Computed values

Pb2As2Po5 [P-3m1] | r²SCAN+rVV10 | avg. Bader charge (Pb): 0.53 e | avg. Bader charge (As): -0.01 e | avg. Bader charge (Po): -0.21 e
SrPd3Hf4O12 [Im-3] | r2SCAN | avg. Bader charge (Sr): 1.59 e | avg. Bader charge (Pd): 0.90 e | avg. Bader charge (Hf): 2.73 e | avg. Bader charge (O): -1.27 e
platinum disulphide [Pnma] | r2SCAN | avg. Bader charge (Pt): 0.53 e | avg. Bader charge (S): -0.26 e
Pd₇SnBi₂As₂ [I4/mmm] | r2SCAN | avg. Bader charge (Pd): -0.28 e | avg. Bader charge (Sn): 0.83 e | avg. Bader charge (Bi): 0.45 e | avg. Bader charge (As): 0.12 e
SrCa2Zn2Si2 [R-3m] | r²SCAN+rVV10 | avg. Bader charge (Sr): 1.37 e | avg. Bader charge (Ca): 0.94 e | avg. Bader charge (Zn): -0.41 e | avg. Bader charge (Si): -1.22 e
C₁₄H₁₄BrNO₅ [P2₁] | r²SCAN+rVV10 | avg. Bader charge (C): 0.20 e | avg. Bader charge (H): 0.10 e | avg. Bader charge (O): -0.91 e | avg. Bader charge (N): 0.42 e | avg. Bader charge (Br): -0.09 e
CaAu3Al2 [Pnma] | r2SCAN | avg. Bader charge (Ca): 1.49 e | avg. Bader charge (Au): -1.74 e | avg. Bader charge (Al): 1.87 e
C₁₂H₁₀Cl₂HgN₄ [P-1] | r²SCAN+rVV10 | avg. Bader charge (Hg): 0.90 e | avg. Bader charge (C): 0.18 e | avg. Bader charge (N): -0.72 e | avg. Bader charge (H): 0.09 e | avg. Bader charge (Cl): -0.53 e